DFT results

| formula | method | bulk modulus [GPa] |
|---|---|---|
| layered perovskite Rb₂La₂Ti₃O₁₀ | r²SCAN | 101 |